Computed values

| Crystal | Symmetry | Method | Electronic permittivity | Lowest optical vibration at Γ [cm⁻¹] | Highest vibration at Γ, with the longitudinal shift [cm⁻¹] | Mean frequency of the polar vibrations [cm⁻¹] |
|---|---|---|---|---|---|---|
| LiBa(CO₃)F | P6̄, No. 174 | r²SCAN | 2.60 | 50 | 1542 | 55 |